Q: What does non-spin-polarized r2SCAN+rVV10//rev-vdW-DF2 in VASP give for the reaction SiH3Br* → SiH3* + Br* on HfSi(210) (remark: the same calculation in rev-vdW-DF2 missed its lab check; these minima needn't be the lowest)?
A: The intrinsic forward barrier from the minimum immediately before the transition state is 0.228 eV and the reverse activation energy relative to the adjacent product-side local minimum is 0.106 eV.